Q: What does PET-OMat-S (machine-learned potential) give for Cu1 Ni2 Zr2 (C2/c, no. 15)?
A: The isotropic shear modulus μ (Hill approximation) is 29.01 GPa, the modulus of elasticity (Hill average) is 81.41 GPa, the Poisson's ratio from the Hill-averaged bulk and shear moduli is 0.403, the longitudinal wave velocity of the polycrystalline aggregate is 4.794 km s⁻¹, the aggregate shear-wave velocity V_S is 1.933 km s⁻¹ and the Θ_D (elastic) is 261.2 K.

Task: estimate the MACE-MPA-0 (machine-learned potential) result for Ag1 Au1 Ti1 (I4mm, no. 107) (remark: doubtful: the cell is unstable against strain in DFT).
Answer: elastic stiffness c44 70.83 GPa and Poisson's ratio from the Hill-averaged bulk and shear moduli 0.351